According to r²SCAN+rVV10, CuInIBr3 (P1) has a conduction-band density-of-states effective mass of 0.40 m_0, a N_c at 300 K of 6.2e+18 cm⁻³, an energy separation between the two lowest conduction bands of 2.26 eV, an effective mass (holes) of 3.7 m_0, a m_h* (DOS) of 4.6 m_0 and a N_v at 300 K of 2.5e+20 cm⁻³.
According to r2SCAN meta-GGA, Cs3NiH5 (cesium nickel hydride) (P4/mbm) has a conduction-band density-of-states effective mass of 1.5 m_0, a N_c at 300 K of 4.7e+19 cm⁻³, an energy separation between the two lowest conduction bands of 0.00 eV, an effective mass (holes) of 12 m_0, a m_h* (DOS) of 12 m_0 and a N_v at 300 K of 1e+21 cm⁻³.